Relaxed structures from a DFT study of SiBr2I2 adsorbed on Mo/Si-terminated tetragonal MoSi2(110)

They can include metastable forms and reference structures, such as a clean host or a free molecule. Learned potentials proposed many of the starting structures, and made any amorphous part.

A slab (Br2I2Mo28Si57), relaxed in rev-vdW-DF2 with the first 42 atoms held:
89
Lattice="12.0174 0 0 -6.0044 10.4182 0 0 0 25" pbc="T T F"
Si 10.746 0.245 6
Mo 8.155 0.744 6
Si 5.564 1.243 6
Si 3.021 1.733 6
Mo 0.43 2.232 6
Si 9.857 2.732 6
Si 7.314 3.222 6
Mo 4.723 3.721 6
Si 2.132 4.22 6
Si -0.411 4.71 6
Mo -3.002 5.209 6
Si 6.424 5.708 6
Si 3.881 6.198 6
Mo 1.29 6.697 6
Si -1.301 7.197 6
Si -3.844 7.686 6
Mo 5.583 8.186 6
Si 2.992 8.685 6
Si 0.449 9.175 6
Mo -2.142 9.674 6
Si -4.733 10.173 6
Mo 0 0 8.274
Si 9.426 0.499 8.274
Si 6.884 0.989 8.274
Mo 4.293 1.488 8.274
Si 1.702 1.988 8.274
Si -0.841 2.477 8.274
Mo 8.585 2.977 8.274
Si 5.994 3.476 8.274
Si 3.451 3.966 8.274
Mo 0.86 4.465 8.274
Si -1.731 4.964 8.274
Si 7.744 5.454 8.274
Mo 5.153 5.953 8.274
Si 2.562 6.452 8.274
Si 0.019 6.942 8.274
Mo -2.572 7.441 8.274
Si 6.854 7.941 8.274
Si 4.312 8.431 8.274
Mo 1.721 8.93 8.274
Si -0.871 9.429 8.274
Si -3.413 9.919 8.274
Mo 0.43 2.218 10.522
Mo 4.717 3.72 10.508
Mo 9.011 5.202 10.519
Mo 1.29 6.706 10.52
Mo 5.585 8.197 10.521
Mo -2.144 9.677 10.511
Si 10.742 0.246 10.612
Mo 8.153 0.744 10.556
Si 5.562 1.245 10.565
Si 3.021 1.733 10.568
Si 9.853 2.724 10.579
Si 7.306 3.223 10.572
Si 2.131 4.22 10.557
Si -0.413 4.709 10.553
Si 6.422 5.707 10.564
Si 3.879 6.199 10.559
Si -1.299 7.197 10.564
Si -3.845 7.687 10.56
Si 2.989 8.693 10.578
Si 0.441 9.176 10.574
Si -4.729 10.172 10.569
Mo 4.298 1.496 12.723
Mo 0.855 4.459 12.702
Mo 5.147 5.96 12.711
Mo -2.578 7.438 12.709
Si 6.907 0.985 12.813
Si 1.698 2.015 12.811
Si -0.82 2.488 12.789
Mo 8.581 3.008 12.769
Si 5.959 3.491 12.807
Si 3.472 3.964 12.82
Si -1.737 4.996 12.808
Si 7.763 5.479 12.812
Si 2.538 6.414 12.808
Si 0.032 6.912 12.813
Si 6.835 7.909 12.81
Si 4.326 8.423 12.787
Mo 1.705 8.9 12.774
Si -0.916 9.429 12.818
Si -3.381 9.92 12.819
Mo -5.976 10.413 12.787
Si 9.412 0.497 13.083
Br -5.973 10.411 15.46
I 8.686 3.055 15.589
I 1.79 8.805 15.596
Si 9.578 0.464 15.659
Br 9.695 0.446 17.963

A slab (Br2I2Mo28Si57), relaxed in rev-vdW-DF2 with the first 42 atoms held:
89
Lattice="12.0174 0 0 -6.0044 10.4182 0 0 0 25" pbc="T T F"
Si 10.746 0.245 6
Mo 8.155 0.744 6
Si 5.564 1.243 6
Si 3.021 1.733 6
Mo 0.43 2.232 6
Si 9.857 2.732 6
Si 7.314 3.222 6
Mo 4.723 3.721 6
Si 2.132 4.22 6
Si -0.411 4.71 6
Mo -3.002 5.209 6
Si 6.424 5.708 6
Si 3.881 6.198 6
Mo 1.29 6.697 6
Si -1.301 7.197 6
Si -3.844 7.686 6
Mo 5.583 8.186 6
Si 2.992 8.685 6
Si 0.449 9.175 6
Mo -2.142 9.674 6
Si -4.733 10.173 6
Mo 0 0 8.274
Si 9.426 0.499 8.274
Si 6.884 0.989 8.274
Mo 4.293 1.488 8.274
Si 1.702 1.988 8.274
Si -0.841 2.477 8.274
Mo 8.585 2.977 8.274
Si 5.994 3.476 8.274
Si 3.451 3.966 8.274
Mo 0.86 4.465 8.274
Si -1.731 4.964 8.274
Si 7.744 5.454 8.274
Mo 5.153 5.953 8.274
Si 2.562 6.452 8.274
Si 0.019 6.942 8.274
Mo -2.572 7.441 8.274
Si 6.854 7.941 8.274
Si 4.312 8.431 8.274
Mo 1.721 8.93 8.274
Si -0.871 9.429 8.274
Si -3.413 9.919 8.274
Mo 8.155 0.73 10.521
Mo 0.424 2.232 10.509
Mo 4.717 3.713 10.521
Mo -3.003 5.218 10.522
Mo 1.293 6.708 10.522
Mo 5.58 8.189 10.511
Si 10.745 0.245 10.568
Si 5.558 1.237 10.578
Si 3.014 1.735 10.572
Si 9.856 2.732 10.558
Si 7.311 3.221 10.554
Si 2.13 4.219 10.566
Si -0.414 4.711 10.561
Si 6.425 5.71 10.564
Si 3.88 6.199 10.561
Si -1.304 7.204 10.577
Si -3.851 7.687 10.574
Si 2.997 8.683 10.569
Si 0.446 9.176 10.608
Mo -2.144 9.675 10.555
Si -4.736 10.175 10.563
Mo 0.005 0.008 12.722
Mo 8.579 2.97 12.703
Mo 0.855 4.471 12.713
Mo 5.147 5.95 12.71
Si 9.422 0.526 12.812
Si 6.908 0.999 12.78
Mo 4.289 1.516 12.775
Si 1.666 2.002 12.806
Si -0.821 2.477 12.821
Si 5.984 3.508 12.81
Si 3.472 3.989 12.818
Si -1.756 4.927 12.813
Si 7.756 5.425 12.813
Si 2.542 6.422 12.813
Si 0.032 6.932 12.79
Mo -2.588 7.414 12.773
Si 6.808 7.941 12.819
Si 4.344 8.432 12.821
Mo 1.746 8.925 12.786
Si -3.398 9.91 12.805
Si -0.882 9.425 13.056
Br 4.405 1.476 15.428
Br 1.712 8.944 15.456
I -2.525 7.373 15.597
Si -0.767 9.492 15.613
I -0.674 9.631 18.147
